First-principles data

r²SCAN run on Ba₂Ag₃In₆ (P6̄2m), (101̄0) face, thickness t = 22.3 Å finished: specific surface energy = 0.63 J/m^2
HSE06+D3(BJ) run on ZrTe3 (P21/m), I substituting for Te (site 1 of 3), 1 in 24 finished: substitution energy = -0.46 eV
r²SCAN run on LaY2Ni9 (C2/m), Co substituting for Ni (site 3 of 3), 1 in 27 (remark: doubtful: the cells may be in different spin or electronic states, so their differences needn't come from the stated change) finished: mean distance between the dopant and its 7 nearest neighbours = 2.467 Å, ΔV_atom/V_atom = 0.384 %
HSE06 run on chalcopyrite copper indium diselenide finished: calculated largest Eg near the Fermi energy = 0.776 eV, calculated energy separation between the highest filled and lowest empty states = 0.776 eV [experimental value: band gap 1.0 eV (chalcopyrite, direct)]
HSE06 run on Cu₂ZnSiSe₃Te (Cm) finished: calculated largest Eg near the Fermi energy = 1.346 eV, calculated energy separation between the highest filled and lowest empty states = 1.346 eV
PBEsol run on CoNi₁₄Cu (Amm2), point defect V_Ni[0] (site 2 of 7), calculated in a cell of 48 atoms finished: average nearest-neighbor outward relaxation at the defect site = -0.030 Å, largest host-atom relaxation distance = 0.036 Å
r²SCAN run on Fe₆Co₃Pt₄Ni₃ (Cmmm), point defect Ag_Co (next to 8 Fe and 4 Pt), substitution level 1/6 finished: a-axis length = 7.429 Å, cell length b = 7.349 Å, lattice parameter c = 7.455 Å, mean distance between the dopant and its 12 nearest neighbours = 2.714 Å, ΔV_atom/V_atom = 1.427 %
HSE06 run on WSi₂C₃ (I4̄m2), (100) face, thickness t = 4.7 Å finished: E_vac − E_CBM = 5.00 eV
PBEsol run on TaAuAl (P4/nmm) finished: lowest optical-branch frequency at the BZ center (negative for an imaginary mode) = 66.05 1/cm
PBEsol run on ZrPd₂Sb (P6₃/mmc), (101̄0) face, thickness t = 11.5 Å finished: specific surface energy = 1.74 J/m^2
r2SCAN+SOC run on Ta₆Nb (C2/m), (100) face, thickness t = 15.4 Å finished: WF = 4.12 eV
sX-LDA run on TaIrO₄ (C2/m), (100) face, thickness t = 17.8 Å finished: ionization potential = 7.97 eV
PBEsol run on HfIr₆Si₄ (P6̄m2), point defect Hf_Ir[0] (12-fold site), calculated in a cell of 33 atoms finished: density of states within about 0.4 eV of the Fermi energy = 0.418 states/eV per atom
HSE06 run on CdZnS₂ (I4̄2d) finished: a-axis length = 5.674 Å, lattice parameter c = 11.19 Å, ρ = 4.461 g cm⁻³, mean nearest-neighbour distance = 2.402 Å, separation of the closest pair of atoms = 2.355 Å
HSE06 run on HfVS₂Se₂, point defect Cr_V in a sheet, substitution level 1/6 finished: substitution energy = 0.84 eV
r2SCAN+rVV10 run on ilmenite-type zinc metastannate (R3̄), point defect Mg_Sn, substitution level 1/8 finished: total spin magnetic moment of the cell = 2 Bohr magnetons, max. atomic spin moment ms = 0.200 Bohr magnetons
HISS run on EuAl₂Ge₂ (P3̄m1), point defect Al_Ge[0], calculated in a cell of 30 atoms finished: density of states within about 0.4 eV of the Fermi energy = 0.157 states/eV per atom, electron spin polarization in an energy window around EF = 25.55 %, total spin magnetic moment of the cell = 41.45 Bohr magnetons, max. atomic spin moment ms = 6.923 Bohr magnetons
vdW-DF2 run on Al₈P₂As₃Sb₃ (Cm), point defect V_As[0] (site 2 of 3), 32 atoms per supercell, pure elements as reference (remark: doubtful: it includes the strain energy of another functional's geometry) finished: ΔEf = 3.16 eV
PET-OMat-S (machine-learned potential) run on Pb5SnS4Se2 (P-3m1) finished: incompressibility = 49 GPa
PBEsol run on Ta₄AlB₁₀ (P6/mmm) finished: density of states within about 0.4 eV of the Fermi energy = 0.256 states/eV per atom
HISS run on In7GaSe8, neutral Se vacancy (site 1 of 4) in a sheet, 32-atom cell (remark: doubtful) finished: ionization potential = 5.85 eV
PBEsol run on HfNiGe₂ (P4/nmm), point defect Geᵢ[0], 32 atoms per supercell, pure elements as reference finished: ΔEf = 2.98 eV
PBEsol run on MgScPt (Pnma), (001) face, thickness t = 4.1 Å finished: WF = 2.94 eV
r²SCAN run on Sc₃TeSe (P2₁/m), (010) face, thickness t = 5.8 Å finished: mean nearest-neighbour distance = 2.785 Å, film thickness measured between the outermost atomic centers = 4.103 Å, separation of the closest pair of atoms = 2.700 Å